Ni9Sc2Zr (R-3m) | r2SCAN | elastic shear modulus: 76.3 GPa | E: 200 GPa | Poisson ratio: 0.31 | ρ_calc: 7.62 g/cm^3 | inverse volume compressibility: 177 GPa | universal elastic anisotropy index: 0.24
lead tetraborate (Pmn2_1) | r2SCAN | elastic shear modulus: 128 GPa | E: 303 GPa | Poisson ratio: 0.18 | ρ_calc: 5.85 g/cm^3 | inverse volume compressibility: 159 GPa | universal elastic anisotropy index: 0.05; vs observed: density = 5.85 g/cm³
Ba2Ga3In5 (P-4m2) | r2SCAN | elastic shear modulus: 22.0 GPa | E: 56.6 GPa | Poisson ratio: 0.29 | ρ_calc: 6.47 g/cm^3 | inverse volume compressibility: 44.3 GPa | universal elastic anisotropy index: 0.25
Co3Ga2Ho (P6/mmm) | r2SCAN | elastic shear modulus: 61.2 GPa | E: 160 GPa | Poisson ratio: 0.30 | ρ_calc: 9.11 g/cm^3 | inverse volume compressibility: 135 GPa | universal elastic anisotropy index: 0.05